Relaxed structures from a DFT study of interstitial Ti at the 90° Shockley partial in Ge (Fd-3m)

They can include metastable forms and reference structures, such as a clean host or a free molecule. Learned potentials proposed many of the starting structures, and made any amorphous part.

The defect in the dipole's cell (Ge576Ti, charge -2, net moment 0.1 μB), relaxed in r2SCAN:
577
Lattice="19.6782 -19.7375 0.0104 21.9969 19.7375 -0.0297 0 0 16.0607" pbc="T T T"
Ge 20.512 -16.861 0.02
Ge 22.791 -16.025 0.016
Ge 15.732 -13.575 0.017
Ge 22.693 -13.57 0.013
Ge 18.052 -12.746 0.017
Ge 24.969 -12.709 0.01
Ge 11.01 -10.312 0.013
Ge 18.018 -10.276 0.013
Ge 24.931 -10.273 0.007
Ge 20.339 -9.455 0.012
Ge 20.368 -6.991 0.013
Ge 27.224 -7.04 -0.003
Ge 29.529 -6.299 0.021
Ge 15.727 -6.161 0.006
Ge 22.69 -6.166 0.011
Ge 8.613 -6.149 0.005
Ge 29.57 -3.896 0.027
Ge 36.291 -3.75 0.007
Ge 15.83 -3.69 0.006
Ge 22.796 -3.705 0.013
Ge 31.8 -2.978 0.037
Ge 3.83 -2.88 0.018
Ge 18.201 -2.879 0.008
Ge 25.118 -2.87 0.009
Ge 18.518 -0.426 0.013
Ge 25.445 -0.42 -0.01
Ge 38.31 -0.426 -0.006
Ge 1.149 0.413 0.036
Ge 20.851 0.415 -0.002
Ge 7.679 2.916 -0.004
Ge 21.153 2.868 0.002
Ge 14.361 3.018 0.017
Ge 23.5 3.696 0.002
Ge 37.827 3.693 0.007
Ge 16.662 3.769 0.003
Ge 16.721 6.206 0.004
Ge 23.613 6.158 -0.003
Ge 32.998 6.915 -0.017
Ge 19.027 7.01 -0.003
Ge 25.956 6.966 -0.001
Ge 25.984 9.437 -0.008
Ge 12.157 9.462 -0.015
Ge 19.045 9.459 -0.001
Ge 14.45 10.28 0.021
Ge 21.35 10.284 -0.01
Ge 28.317 10.253 0
Ge 21.312 12.741 -0.011
Ge 28.29 12.733 -0.012
Ge 16.699 13.543 -0.004
Ge 23.619 13.562 -0.015
Ge 23.523 16.023 -0.014
Ge 18.878 16.844 -0.006
Ge 3.51 -0.415 0.083
Ge 7.956 0.448 0.07
Ge 14.411 12.719 0.052
Ge 13.923 0.641 0.275
Ti 32.968 0.856 0.805
Ge 11.605 0.649 1.306
Ge 11.046 3.002 1.842
Ge 12.195 -6.088 1.945
Ge 12.234 -3.582 1.872
Ge 8.721 7.071 1.939
Ge 17.056 -16.858 2.036
Ge 19.348 -16.016 2.027
Ge 19.238 -13.559 2.023
Ge 26.13 -13.527 2.002
Ge 14.508 -12.801 2.025
Ge 21.539 -12.736 2.019
Ge 14.503 -10.304 2.012
Ge 21.498 -10.28 2.017
Ge 28.379 -10.244 1.984
Ge 16.839 -9.466 2.024
Ge 30.698 -9.495 2.009
Ge 9.839 -9.449 2.021
Ge 23.799 -9.448 2.017
Ge 30.683 -7.079 2.018
Ge 16.871 -6.986 2.025
Ge 23.819 -6.998 2.018
Ge 9.844 -6.938 2.007
Ge 19.214 -6.171 2.023
Ge 26.125 -6.186 2.008
Ge 5.035 -3.691 2.029
Ge 19.319 -3.704 2.028
Ge 26.212 -3.737 2.01
Ge 28.526 -2.969 2.024
Ge 21.665 -2.877 2.019
Ge 35.178 -2.913 2.023
Ge 7.356 -2.83 2.041
Ge 14.674 -2.817 1.993
Ge 28.862 -0.518 1.986
Ge 34.738 -0.505 2.001
Ge 21.928 -0.42 2.02
Ge 17.488 0.424 2.042
Ge 24.283 0.405 1.985
Ge 39.391 0.419 2.005
Ge 31.681 2.763 2.049
Ge 4.273 2.885 2.017
Ge 17.72 2.882 2.015
Ge 24.65 2.853 2.003
Ge 34.201 3.499 2.034
Ge 27.049 3.639 1.994
Ge 20.041 3.706 2.012
Ge 6.517 3.768 1.982
Ge 13.275 3.898 1.997
Ge 34.169 6.031 1.989
Ge 27.129 6.118 1.999
Ge 20.148 6.164 2.004
Ge 13.301 6.304 2.009
Ge 29.497 6.896 2.017
Ge 15.608 7.044 2.01
Ge 22.468 6.994 2.002
Ge 29.511 9.407 2.001
Ge 15.606 9.474 2.017
Ge 22.5 9.456 2
Ge 17.9 10.29 2.003
Ge 24.822 10.276 1.998
Ge 17.858 12.735 2.001
Ge 24.796 12.744 1.996
Ge 20.148 13.561 1.997
Ge 27.116 13.577 1.996
Ge 20.048 16.012 1.995
Ge 22.331 16.846 1.991
Ge 22.034 19.31 1.999
Ge 32.934 -6.167 2.064
Ge 32.894 -3.706 2.102
Ge 15.177 -0.387 2.084
Ge 4.683 0.434 2.089
Ge 7.095 -0.357 2.196
Ge 31.244 0.123 2.473
Ge 11.747 -0.361 3.607
Ge 11.129 -2.768 3.909
Ge 35.966 0.385 3.917
Ge 9.893 3.856 3.863
Ge 9.877 6.279 3.923
Ge 20.521 -16.853 4.036
Ge 22.799 -16.012 4.034
Ge 15.746 -13.574 4.028
Ge 22.695 -13.561 4.027
Ge 18.061 -12.742 4.03
Ge 24.981 -12.729 4.02
Ge 11.006 -10.322 4.021
Ge 18.026 -10.279 4.027
Ge 24.938 -10.287 4.02
Ge 20.344 -9.458 4.026
Ge 27.23 -9.466 4.001
Ge 13.332 -9.438 4.011
Ge 20.371 -6.997 4.025
Ge 27.226 -7.04 4.015
Ge 13.347 -6.932 3.985
Ge 29.537 -6.309 4.02
Ge 22.688 -6.169 4.025
Ge 8.68 -6.065 4.025
Ge 15.708 -6.135 4.031
Ge 29.546 -3.906 4.03
Ge 15.783 -3.652 4.038
Ge 22.791 -3.712 4.022
Ge 36.315 -3.749 4.02
Ge 8.671 -3.542 4.018
Ge 3.802 -2.887 4.027
Ge 18.175 -2.865 4.038
Ge 25.111 -2.896 4.017
Ge 3.486 -0.422 4.035
Ge 25.35 -0.441 3.997
Ge 38.302 -0.429 4.01
Ge 27.68 0.328 3.95
Ge 1.16 0.422 4.016
Ge 28.153 2.767 4.027
Ge 35.557 2.828 4.014
Ge 14.298 2.908 3.98
Ge 21.16 2.87 4.018
Ge 7.629 3.014 4.016
Ge 16.608 3.715 4.017
Ge 23.51 3.699 4.008
Ge 37.853 3.702 4.013
Ge 16.701 6.17 4.013
Ge 23.621 6.165 4.006
Ge 32.997 6.901 4.004
Ge 19.01 6.989 4.009
Ge 25.966 6.976 4
Ge 12.166 7.071 4.016
Ge 19.035 9.441 4.004
Ge 12.156 9.488 4.023
Ge 26.002 9.454 4
Ge 14.456 10.284 4.018
Ge 21.34 10.272 4.007
Ge 28.342 10.284 3.999
Ge 14.425 12.718 4.029
Ge 21.305 12.729 4.003
Ge 28.338 12.781 3.994
Ge 16.71 13.545 4.012
Ge 23.608 13.554 4.001
Ge 23.505 16.011 3.998
Ge 18.9 16.846 4.006
Ge 18.48 -0.411 4.098
Ge 14.038 0.446 4.063
Ge 20.841 0.417 4.054
Ge 30.604 3.501 4.128
Ge 30.65 6.029 4.051
Ge 31.761 -2.972 4.185
Ge 8.063 0.626 4.298
Ge 31.18 -0.64 4.836
Ge 10.37 0.64 5.342
Ge 28.878 -0.65 5.828
Ge 10.929 2.982 5.87
Ge 19.236 -13.565 6.041
Ge 26.128 -13.511 6.042
Ge 14.559 -12.743 6.033
Ge 21.537 -12.74 6.039
Ge 14.528 -10.266 6.017
Ge 21.494 -10.285 6.036
Ge 28.386 -10.256 6.003
Ge 9.836 -9.456 6.029
Ge 23.796 -9.458 6.028
Ge 30.687 -9.459 6.037
Ge 16.86 -9.447 6.031
Ge 16.887 -6.978 6.028
Ge 23.81 -7.012 6.033
Ge 30.679 -7.039 6.047
Ge 9.842 -6.948 6.028
Ge 19.227 -6.166 6.032
Ge 26.113 -6.208 6.025
Ge 12.188 -6.096 6.009
Ge 26.165 -3.774 6.034
Ge 5.018 -3.713 6.021
Ge 19.336 -3.705 6.032
Ge 12.217 -3.593 5.983
Ge 28.465 -3.034 6.019
Ge 21.681 -2.875 6.033
Ge 35.177 -2.916 6.022
Ge 7.32 -2.827 6.014
Ge 21.975 -0.422 6.04
Ge 34.956 -0.445 5.954
Ge 24.31 0.415 6.022
Ge 39.434 0.421 6.001
Ge 4.28 2.897 6.03
Ge 17.704 2.875 6.029
Ge 24.632 2.867 6.023
Ge 13.238 3.743 5.997
Ge 20.035 3.7 6.022
Ge 27.009 3.664 6.014
Ge 34.339 3.664 6.026
Ge 6.528 3.792 6.043
Ge 27.112 6.138 6.012
Ge 34.238 6.137 6.012
Ge 13.272 6.188 6.005
Ge 20.143 6.162 6.017
Ge 29.469 6.942 6.021
Ge 8.736 7.049 5.958
Ge 15.574 7.004 6.016
Ge 22.468 6.984 6.015
Ge 15.589 9.448 6.021
Ge 22.498 9.446 6.012
Ge 29.498 9.434 6.011
Ge 17.893 10.257 6.011
Ge 24.821 10.264 6.008
Ge 17.863 12.7 6.004
Ge 24.79 12.731 6.005
Ge 20.149 13.554 6.012
Ge 27.108 13.558 6.001
Ge 20.061 16.009 6.009
Ge 22.344 16.849 6.011
Ge 22.094 19.321 6.015
Ge 17.054 -16.861 6.054
Ge 19.348 -16.024 6.051
Ge 32.978 -6.256 6.07
Ge 32.955 -3.836 6.112
Ge 14.627 -2.818 6.071
Ge 6.814 -0.388 6.123
Ge 4.514 0.43 6.067
Ge 17.309 0.43 6.107
Ge 32.02 2.779 6.118
Ge 14.887 -0.349 6.206
Ge 32.676 0.381 6.424
Ge 10.23 -0.391 7.617
Ge 10.849 -2.804 7.915
Ge 27.886 0.338 7.901
Ge 9.893 3.841 7.911
Ge 15.742 -13.569 8.047
Ge 22.705 -13.558 8.045
Ge 18.059 -12.737 8.049
Ge 24.982 -12.69 8.042
Ge 11.008 -10.303 8.041
Ge 18.023 -10.27 8.045
Ge 24.951 -10.248 8.039
Ge 13.343 -9.457 8.026
Ge 20.344 -9.45 8.044
Ge 27.252 -9.429 8.012
Ge 13.374 -6.968 8.002
Ge 20.371 -6.987 8.045
Ge 27.269 -6.989 8.031
Ge 15.727 -6.159 8.037
Ge 22.694 -6.162 8.042
Ge 8.611 -6.148 8.033
Ge 36.33 -3.794 8.003
Ge 8.527 -3.671 8.024
Ge 15.829 -3.689 8.038
Ge 22.796 -3.701 8.046
Ge 3.833 -2.881 8.048
Ge 18.201 -2.877 8.041
Ge 25.125 -2.878 8.04
Ge 18.523 -0.424 8.046
Ge 25.481 -0.43 7.985
Ge 38.363 -0.435 8.006
Ge 20.861 0.417 8.035
Ge 36.053 0.367 7.955
Ge 28.202 2.803 7.989
Ge 35.54 2.808 8.036
Ge 7.677 2.915 8.027
Ge 21.153 2.871 8.034
Ge 14.36 3.016 8.046
Ge 30.623 3.584 8.033
Ge 23.501 3.696 8.034
Ge 37.84 3.702 8.035
Ge 16.659 3.772 8.03
Ge 30.647 6.084 8.019
Ge 16.719 6.21 8.027
Ge 23.611 6.159 8.027
Ge 9.868 6.263 7.966
Ge 32.999 6.929 8.013
Ge 12.167 7.037 8.007
Ge 19.026 7.011 8.025
Ge 25.955 6.964 8.025
Ge 25.983 9.436 8.019
Ge 12.16 9.457 8.015
Ge 19.045 9.459 8.024
Ge 14.461 10.252 8.039
Ge 21.35 10.281 8.02
Ge 28.315 10.255 8.022
Ge 21.315 12.737 8.018
Ge 28.288 12.734 8.014
Ge 16.722 13.509 8.009
Ge 23.621 13.561 8.016
Ge 23.527 16.02 8.017
Ge 18.903 16.834 8.015
Ge 20.532 -16.855 8.056
Ge 22.807 -16.015 8.051
Ge 29.578 -6.189 8.051
Ge 29.611 -3.743 8.059
Ge 3.53 -0.414 8.121
Ge 1.181 0.42 8.082
Ge 7.953 0.447 8.101
Ge 14.437 12.68 8.062
Ge 31.928 -2.978 8.153
Ge 13.919 0.639 8.306
Ge 32.521 -0.639 8.67
Ge 11.603 0.648 9.336
Ge 34.803 -0.638 9.781
Ge 12.233 -3.579 9.903
Ge 11.044 3 9.872
Ge 26.13 -13.527 10.034
Ge 21.544 -12.73 10.05
Ge 14.503 -10.3 10.041
Ge 21.506 -10.273 10.047
Ge 28.377 -10.247 10.016
Ge 30.69 -9.495 10.032
Ge 9.837 -9.438 10.048
Ge 23.808 -9.436 10.048
Ge 30.68 -7.077 10.041
Ge 23.833 -6.985 10.048
Ge 9.842 -6.93 10.037
Ge 26.142 -6.163 10.04
Ge 12.194 -6.083 9.975
Ge 26.235 -3.71 10.047
Ge 35.23 -3.028 10.032
Ge 14.674 -2.815 10.023
Ge 21.969 -0.418 10.043
Ge 28.781 -0.439 10.022
Ge 24.348 0.403 10.015
Ge 39.408 0.418 10.024
Ge 17.718 2.888 10.043
Ge 24.66 2.856 10.03
Ge 34.178 3.525 10.021
Ge 27.056 3.636 10.028
Ge 20.04 3.71 10.043
Ge 6.519 3.768 10.016
Ge 13.274 3.895 10.026
Ge 34.166 6.048 10.016
Ge 27.13 6.119 10.023
Ge 20.145 6.168 10.035
Ge 13.302 6.299 10.037
Ge 29.488 6.928 10.042
Ge 15.61 7.037 10.04
Ge 22.467 6.993 10.034
Ge 8.72 7.069 9.97
Ge 29.505 9.429 10.027
Ge 15.612 9.463 10.046
Ge 22.498 9.455 10.031
Ge 17.905 10.281 10.034
Ge 24.821 10.275 10.027
Ge 17.866 12.723 10.032
Ge 24.794 12.742 10.027
Ge 20.153 13.554 10.028
Ge 27.115 13.577 10.025
Ge 20.055 16.004 10.024
Ge 22.335 16.844 10.023
Ge 22.047 19.309 10.033
Ge 17.068 -16.859 10.056
Ge 19.357 -16.015 10.059
Ge 19.243 -13.557 10.052
Ge 14.508 -12.796 10.05
Ge 16.84 -9.463 10.054
Ge 16.872 -6.983 10.056
Ge 32.974 -6.298 10.105
Ge 19.216 -6.168 10.054
Ge 32.971 -3.884 10.14
Ge 5.033 -3.692 10.061
Ge 19.323 -3.7 10.059
Ge 21.67 -2.873 10.053
Ge 28.549 -2.905 10.076
Ge 7.355 -2.832 10.072
Ge 15.178 -0.385 10.113
Ge 4.689 0.434 10.13
Ge 17.488 0.429 10.071
Ge 31.708 2.774 10.102
Ge 4.278 2.884 10.052
Ge 7.098 -0.359 10.231
Ge 31.094 0.37 10.317
Ge 11.747 -0.36 11.638
Ge 11.129 -2.766 11.94
Ge 35.829 0.348 11.852
Ge 9.893 3.853 11.894
Ge 11.006 -10.304 12.05
Ge 27.232 -9.459 12.032
Ge 13.335 -9.431 12.04
Ge 27.233 -7.029 12.046
Ge 13.349 -6.927 12.015
Ge 29.543 -6.292 12.043
Ge 8.671 -3.542 12.05
Ge 38.221 -0.436 11.968
Ge 35.507 2.818 11.995
Ge 14.299 2.91 12.011
Ge 21.163 2.87 12.045
Ge 7.631 3.011 12.048
Ge 16.608 3.718 12.049
Ge 23.514 3.695 12.038
Ge 37.824 3.682 12.018
Ge 16.7 6.173 12.049
Ge 23.621 6.162 12.035
Ge 9.876 6.274 11.952
Ge 33 6.927 12.028
Ge 19.009 6.992 12.044
Ge 25.967 6.974 12.029
Ge 12.164 7.065 12.041
Ge 19.033 9.445 12.043
Ge 12.155 9.481 12.046
Ge 26.001 9.453 12.028
Ge 21.339 10.272 12.041
Ge 28.337 10.295 12.03
Ge 21.302 12.73 12.04
Ge 28.335 12.788 12.025
Ge 16.717 13.519 12.05
Ge 23.607 13.552 12.034
Ge 23.502 16.01 12.033
Ge 18.9 16.844 12.03
Ge 20.52 -16.854 12.069
Ge 22.798 -16.012 12.067
Ge 15.734 -13.586 12.051
Ge 22.696 -13.561 12.058
Ge 18.053 -12.751 12.057
Ge 24.982 -12.727 12.051
Ge 18.023 -10.284 12.055
Ge 24.941 -10.282 12.05
Ge 20.344 -9.459 12.054
Ge 20.375 -6.996 12.054
Ge 22.694 -6.162 12.053
Ge 8.68 -6.063 12.057
Ge 15.709 -6.131 12.061
Ge 29.579 -3.882 12.06
Ge 36.332 -3.78 12.069
Ge 22.803 -3.705 12.052
Ge 15.785 -3.649 12.068
Ge 31.828 -3.008 12.137
Ge 3.799 -2.89 12.061
Ge 18.176 -2.863 12.067
Ge 25.124 -2.873 12.051
Ge 3.481 -0.425 12.072
Ge 18.489 -0.408 12.12
Ge 25.403 -0.421 12.055
Ge 27.759 0.335 12.101
Ge 1.152 0.42 12.057
Ge 14.038 0.448 12.093
Ge 20.857 0.416 12.073
Ge 28.163 2.789 12.07
Ge 30.584 3.602 12.124
Ge 30.641 6.096 12.078
Ge 14.465 10.244 12.062
Ge 14.444 12.663 12.089
Ge 8.066 0.624 12.332
Ge 31.265 -0.646 12.555
Ge 10.372 0.64 13.375
Ge 10.931 2.982 13.902
Ge 14.53 -10.265 14.046
Ge 28.381 -10.265 14.03
Ge 12.19 -6.094 14.04
Ge 12.218 -3.591 14.013
Ge 7.319 -2.828 14.047
Ge 29.096 -0.653 13.986
Ge 34.973 -0.483 13.962
Ge 39.34 0.406 14.006
Ge 13.239 3.745 14.029
Ge 34.324 3.682 14.023
Ge 27.111 6.144 14.046
Ge 13.272 6.19 14.036
Ge 20.144 6.161 14.049
Ge 34.238 6.151 14.031
Ge 8.733 7.043 13.986
Ge 22.469 6.982 14.046
Ge 22.499 9.445 14.044
Ge 29.494 9.452 14.043
Ge 24.822 10.262 14.04
Ge 24.79 12.729 14.037
Ge 20.141 13.562 14.047
Ge 27.108 13.557 14.035
Ge 20.049 16.02 14.048
Ge 22.334 16.851 14.043
Ge 22.036 19.318 14.032
Ge 17.018 -16.868 14.069
Ge 19.324 -16.032 14.074
Ge 19.228 -13.571 14.069
Ge 26.125 -13.516 14.071
Ge 14.56 -12.742 14.059
Ge 21.532 -12.743 14.067
Ge 21.493 -10.284 14.065
Ge 9.837 -9.453 14.064
Ge 23.796 -9.454 14.057
Ge 30.684 -9.474 14.058
Ge 16.861 -9.447 14.06
Ge 30.669 -7.059 14.067
Ge 16.888 -6.978 14.056
Ge 23.817 -7.002 14.061
Ge 9.844 -6.946 14.06
Ge 32.965 -6.269 14.097
Ge 19.228 -6.166 14.06
Ge 26.121 -6.184 14.054
Ge 32.922 -3.852 14.122
Ge 5.018 -3.714 14.055
Ge 19.338 -3.705 14.059
Ge 26.195 -3.738 14.062
Ge 28.516 -3.029 14.071
Ge 21.683 -2.875 14.061
Ge 35.153 -2.945 14.051
Ge 14.628 -2.816 14.101
Ge 21.976 -0.422 14.067
Ge 4.513 0.427 14.099
Ge 17.314 0.43 14.131
Ge 24.307 0.412 14.062
Ge 32.002 2.821 14.062
Ge 4.278 2.894 14.061
Ge 17.705 2.875 14.059
Ge 24.634 2.865 14.054
Ge 20.037 3.698 14.051
Ge 27.01 3.673 14.055
Ge 6.526 3.788 14.074
Ge 15.575 7.001 14.059
Ge 29.461 6.968 14.057
Ge 15.589 9.444 14.075
Ge 17.89 10.264 14.054
Ge 17.856 12.71 14.058
Ge 6.814 -0.389 14.156
Ge 14.891 -0.347 14.233
Ge 32.719 0.422 14.164
Ge 10.232 -0.391 15.649
Ge 10.851 -2.805 15.946
Ge 31.157 -0.622 15.853
Ge 9.895 3.842 15.942
Ge 27.227 -9.466 16.039
Ge 13.374 -6.971 16.032
Ge 27.852 0.309 15.954
Ge 35.965 0.346 16.032
Ge 28.183 2.778 16.028
Ge 35.51 2.81 16.035
Ge 30.604 3.57 16.037
Ge 30.644 6.075 16.033
Ge 9.868 6.264 15.996
Ge 12.167 7.04 16.038
Ge 13.344 -9.461 16.057
Ge 8.529 -3.672 16.055
